| Crystal | Symmetry | System | Theory | Result |
|---|---|---|---|---|
| O6PbSrTi2 | No. 44 | - | DFT (PBEsol) | ρ 6.693 g/cc; average nearest-neighbor distance ⟨dNN⟩ 2.023 Å; cell length a 5.551 Å; unit-cell edge length b 7.785 Å; lattice parameter c 5.587 Å; average of the 12 shortest interatomic distances from the Pb site 2.781 Å |
| HfWMo2N4 | P2/m | at 4 GPa | DFT (PBE) | average DOS within approximately ±0.2 eV of the Fermi level 0.445 states/eV per atom |